First-principles data

Crystal & Case & Method & Remark & Result \\
\hline
low-cristobalite SiO$_2$(101) (single-silanol coverage: 4.9 nm⁻²) & band of the Si-O stretch of OH bonded to Hf and Si (mixed with the motion of the slab's own bonds; one mode per cell) at the reacting site before the step Hf-O-H* + SiH3(NiPr2) → Hf-O-SiH3* + HNiPr2 (earlier: HfCl4 binds at O-H and loses Cl as HCl, then H2O replaces the grafted group's Cl with OH, releasing HCl (three times)), in-plane cell area of 1.6 nm² & rev-vdW-DF2 & such values missed their lab check in r2SCAN+rVV10 & harmonic frequency 835 cm⁻¹ \\
Si-H scission by HF (aq., Si(GeH$_3$)$_2$(OH)-H cluster for SiGe) & associative pathway, 3 additional explicit waters, etchant concentration 1 mol/L & r2SCAN-D4/SMD//B3LYP-D4 & this method missed its lab check & activation free energy at 25 °C (largest rise from the reactants or any earlier minimum) 51.4 kJ/mol; log10 of the pseudo-first-order Eyring rate constant per bond in s⁻¹ at 25 °C and 1 mol/L etchant 3.8 \\